Simulation summary

Task: estimate the B2GP-PLYP-D3(BJ)//ωB97X-D3(BJ) result for the gas-phase dissociation CF3CN → CF3C + N (parent molecule: trifluoroacetonitrile) (remark: not checked against measurements).
Answer: BDE(0 K) 9.24 eV

Task: estimate the LDA on r2SCAN+rVV10 geometries result for a freestanding Hf$_{0.5}$Zr$_{0.5}$O$_2$ membrane with (100) faces and 4 cation layers, derived from the centrosymmetric Pbcn polymorph (indexed on a 4.9 × 5.7 × 5.2 Å cell, Hf and Zr in alternate planes, bare) (remark: not checked against measurements).
Answer: surface energy σ (mean of both faces) 2.1 J m⁻², excess energy over the monoclinic bulk crystal (space group P21/c) 1145.7 meV per cation, parent bulk phase energy with the monoclinic (P21/c) bulk set to zero 194.4 meV per cation and magnitude of the vacuum potential step across the slab 0.00 eV

Task: estimate the r2SCAN + Boltzmann transport with a constant mean free path result for Ca$_3$Ni$_4$Ga$_4$ [I$\bar{4}$3m] (r2SCAN structure) (remark: not checked against measurements).
Answer: orbital magnetoresistance with the field perpendicular to the current (three-axis average, field × mean free path = 100 T nm) 2.9 %, orbital magnetoresistance with the field perpendicular to the current (three-axis average, field × mean free path = 1000 T nm) 86 %, longitudinal Lorentz-force magnetoresistance Δρ/ρ$_0$ (three-axis mean, B × mean free path = 100 T nm) 1.5 % and longitudinal Lorentz-force magnetoresistance Δρ/ρ$_0$ (three-axis mean, B × mean free path = 1000 T nm) 22 %

Q: What does r²SCAN give for an In atom (bonded to 6 O at 2.10 to 2.26 Å) in InGaZnO$_4$ (amorphous, low density, 5.24 g/cm³) (defect-free, quenched sample 3) (remark: such values missed their lab check, which had only other elements; a learned potential made the glass; the sign means little, as η is near 1)?
A: The indium-115 quadrupolar coupling C_Q is -151 MHz and the electric field gradient asymmetry parameter is 0.90.

Task: estimate the HSE result for interstitial hydrogen near the interface between amorphous HfO$_2$ and the underlying amorphous In$_2$O$_3$ (5.4 Å into the amorphous HfO2 from interface 2, bonded to 1 O at charge +1, bonded to 2 Hf at charge -1) (remark: one site in one model; this method missed its lab check).
Answer: a$_{iso}$ (1H, atom with the most spin, q = 0) 1035.5 MHz

Q: What does r2SCAN ΔSCF on r2SCAN+rVV10 geometries give for a C atom (in C5H13O2Si; bonded to 2 H, C and Si) of the adsorbed product of the step N-H* + Si(nPr)(OMe)3 → N-Si(nPr)(OMe)2* + MeOH on β-Si$_3$N$_4$ (0001) with surface densities of 6.0 nm⁻² for NH$_2$ and 6.0 nm⁻² for NH (coverage 0.67 per nm²) (remark: not checked against measurements; the product may have lower forms)?
A: The core-level C 1s binding-energy shift (relative to C bonded to 2 H, C and Si in gaseous Si(nPr)(OMe)3) is -1.29 eV, the initial-state part of the C 1s shift (relative to C bonded to 2 H, C and Si in gaseous Si(nPr)(OMe)3) is -0.37 eV and the final-state (screening) part of the C 1s shift (relative to C bonded to 2 H, C and Si in gaseous Si(nPr)(OMe)3) is -0.92 eV.

Task: estimate the LAK result for interstitial O in a stack of orthorhombic Hf0.5Zr0.5O2 between W(001) electrodes with 6.0 more O per nm² (1.9 Å from the electrode's outer plane at interface 1, 7.5×10¹³ per cm²) (remark: one site in one model; the defect moves or rebonds away from this site).
Answer: defect-induced gain in Bader electrons of the electrode -1.05 and Bader effective charge of the O atom (negative = electrons gained) -1.30 e

Task: estimate the r2SCAN+rVV10 result for SF$_4$ on (2×1) Si$_{0.5}$Ge$_{0.5}$(100) with the dimer dangling bonds saturated by hydrogen, one H per dimer atom (coverage 0.82 per nm², reacted: split into SF3 (on Ge) and F (on Si), 1 S-F bond opened) (remark: not checked against measurements; one random arrangement of the alloy; other products may be lower).
Answer: energy change on reactive adsorption of the gas-phase molecule (negative if exothermic) -1.84 eV

Q: What does r²SCAN give for tetragonal (P42/nmc) Hf0.5Zr0.5O2 with Gd on 12.5% of the cation sites and compensating vacancies on 3.12% of the O sites (clamped to the polar phase's (001) plane at -2% biaxial strain, in its own lowest orientation, one quasi-random Hf14Zr14Gd4O62 cell) (remark: not checked against measurements; the tetragonal cell is distorted, and is tetragonal only on average; nearer to cubic than to tetragonal)?
A: The shortest cell edge in the pseudocubic setting is 4.996 angstrom, the intermediate pseudo-cubic cell parameter is 5.179 angstrom and the pseudocubic long-axis length is 5.217 angstrom.

Q: What does B2GP-PLYP-D3(BJ)//ωB97X-D3(BJ) give for gaseous MoH2F2⁺ (doublet, rearranged, cation of: difluorodihydridomolybdenum)?
A: The ΔE$_{elec}$ (quartet − doublet) is 0.13 eV.

Q: What does r2SCAN-D4//ωB97X-D3(BJ) give for gaseous Ta(NH2)2 (name: diamidotantalum) (remark: not checked against measurements)?
A: The vertical IE is 6.39 eV, the vertical electron affinity is 0.10 eV, the EA (adiabatic) is 0.16 eV and the vertical electron detachment energy of the anion is 0.25 eV.

Task: estimate the PBE0-D3(BJ)//ωB97X-D3(BJ) result for the gas-phase ion-pair formation e⁻ + AlMe3(OMe2) → AlMe3⁻ + Me2O⁺ + e⁻ (remark: not checked against measurements).
Answer: thermodynamic threshold (T = 0 K) 10.37 eV

Task: estimate the r2SCAN+rVV10 result for Ir_4 cluster on the clean RuAl(110) surface (unreacted with the surface) (remark: this method missed its lab check; a larger cell may hold a lower, longer shape; the slab's magnetism may be an artefact).
Answer: energy of the heaped or upright form less the flat-lying form 1.40 eV

Q: What does r2SCAN+rVV10//rev-vdW-DF2 give for the ring-to-chain isomerization of adsorbed C6 on Mo(321) (chain-C6: a chain of bare carbon atoms, ring-C6: a ring of bare carbon atoms) (remark: not checked against measurements)?
A: The energy change of the surface reaction, each species adsorbed on its own is -1.69 eV.

Task: estimate the r²SCAN result for polar orthorhombic ZrO$_2$ (space group Pca2_1) with 6.25% of the cations replaced by Gd and 6.25% by Ta (stress-free, one quasi-random Zr28Gd2Ta2O64 cell) (remark: not checked against measurements).
Answer: average ion-clamped dielectric constant ε$_∞$ 5.03

Q: What does HSE give for vacancy-compensated Lu-doped Pca2₁ ZrO$_2$, Lu on 6.25% of cation sites and vacancies on 1.56% of O sites (stress-free, one quasi-random Zr30Lu2O63 cell, single domain, axis 1 the long one and 3 along the polarization as counted from fluorite) (remark: not checked against measurements)?
A: The elastic stiffness constant C$_{44}$ is 83 GPa, the elastic stiffness constant C$_{55}$ is 72 GPa and the elastic stiffness constant C$_{66}$ is 109 GPa.

Task: estimate the r2SCAN+rVV10 result for atomic F adsorbed on bare α-Al$_2$O$_3$(1$\bar{1}$02) (coverage 0.82 per nm²) (remark: the gap nearly closes, so it's sensitive to the cell and method).
Answer: substrate deformation energy E$_{def}$,sub 1.46 eV, interaction energy of the deformed adsorbate and surface -4.38 eV, nonlocal correlation contribution to the adsorption energy (dispersion) -0.06 eV, ΔZPE of adsorption 0.06 eV and largest harmonic wavenumber of the adsorbed species 790 cm-1

Task: estimate the r2SCAN + transition-state theory with a kT/h prefactor result for an O-vacancy center near the dielectric/semiconductor interface of HfO$_2$/SiO$_2$/s-Si$_{0.75}$Ge$_{0.25}$(001) (strained to Si) (2.6 Å into the amorphous SiO2 from interface 1, the upper (001) face of Si0.75Ge0.25 against SiO2, total charge +1, reaction: among the atoms of Si-H-Si, a step that breaks Si-H and forms O-H) (remark: one path at one site in one model; a more direct path may be much lower; not checked against measurements).
Answer: log10(k$_f$/s⁻¹) with zero-point energy correction at 125 °C -18.4, log10(k$_f$/s⁻¹) with zero-point energy correction at 400 °C -5.4, log10 of the backward rate constant in s⁻¹, including ZPE correction, at 125 °C -2.6 and log10 of the backward rate constant in s⁻¹, including ZPE correction, at 400 °C 4.0

Q: What does one-shot HSE06 on r2SCAN+rVV10 orbitals and geometries give for a freestanding anatase (I41/amd) TiO$_2$ (001) slab with 10 cation layers (bare) (remark: not checked against measurements; one-shot gaps come out too wide in this compound; the k-mesh can miss a band edge)?
A: The mean electron affinity χ of the two faces, referenced to the bulk conduction band minimum is 3.87 eV.

Task: estimate the r2SCAN+rVV10//rev-vdW-DF2 result for SiH$_3$I on the mixed silicon/titanium-terminated Ti$_5$Si$_3$ (0001) surface (remark: the same calculation in rev-vdW-DF2 missed its lab check on binding energies; run without spin, with rev-vdW-DF2's change with spin added; the program warned about an electronic state; an adsorbate has partly split).
Answer: adsorption free energy in the harmonic approximation at 200 °C and 10 Pa -1.73 eV, adsorption free energy in the harmonic approximation at 300 °C and 10 Pa -1.47 eV and adsorption free energy in the harmonic approximation at 400 °C and 10 Pa -1.21 eV

Q: What does HSE06 on r2SCAN geometries give for an O atom (bonded to 2 In and 2 Zn; 2.85 Å from the defect) at an O vacancy holding two H (charge 0; as two H on metals; the missing O was bonded to 2 In, 1 Ga and 1 Zn; nearest metals Zn at 1.9 Å, In at 2.2 Å, Ga at 2.3 Å, In at 2.6 Å and Zn at 3.1 Å) in a-InGaZnO (In:Ga:Zn = 2:1:2) (remark: such values missed their lab check; a learned potential made the glass; includes a lasting rearrangement of the glass)?
A: The ¹⁷O quadrupolar coupling constant C_Q is -1.59 MHz.

Q: What does r2SCAN+rVV10 give for Zr-substituted perovskite CaTiO$_3$ (3 Zr on Ti sites per 8 formula units) (one quasi-random cell, stress-free, space group P1, pseudocubic axes a ≤ b ≤ c) (remark: not checked against measurements; includes local shifts around the defects)?
A: The mean polar displacement Δ_Ti along a is 0.059 angstrom, the avg. Ti polar shift ∥ b is 0.022 angstrom and the mean polar off-centring of titanium along the c axis is 0.041 angstrom.

Task: estimate the HSE result for a Li–Cl defect pair (LiGa–ClO) in monoclinic gallium oxide (in its lowest form at each charge) (remark: the supercell may bias an open shell's anisotropy; not checked against measurements).
Answer: Fermi level above E$_V$ at which the stable charge state changes between 0 and -1, for a hydrostatic volume change of -1.5% 1.306 eV, Fermi level above E$_V$ at which the stable charge state changes between 0 and -1, for a hydrostatic volume change of +1.5% 1.350 eV, Fermi level above E$_V$ at which the stable charge state changes between 0 and -1, with -2% biaxial strain in the (001) plane 1.227 eV, Fermi level above E$_V$ at which the stable charge state changes between 0 and -1, with +2% biaxial strain in the (001) plane 1.349 eV, (0/-1) charge transition level above the VBM at -1% strain under uniaxial stress along [100] 1.293 eV and (0/-1) charge transition level above the VBM at +1% strain under uniaxial stress along [100] 1.364 eV

Task: estimate the HSE06 on r2SCAN geometries result for an O atom (bonded to 2 Ga and 1 Zn at 1.79 to 2.06 Å) in amorphous In-Ga-Zn oxide (In:Ga:Zn = 3:2:1) (defect-free, quenched sample 2) (remark: such values missed their lab check; a learned potential made the glass).
Answer: ¹⁷O quadrupolar coupling constant C_Q 4.19 MHz